Calculated properties

GeSi15 (Amm2), neutral He at an interstitial site, 32-atom cell, Si-rich by SevenNet-0 (machine-learned potential) → defect formation enthalpy ΔH_f 0.34 eV
CrSnO4 (I-4m2), neutral missing Sn atom, 30-atom cell, from the pure elements by r2SCAN → defect formation enthalpy ΔH_f 6.10 eV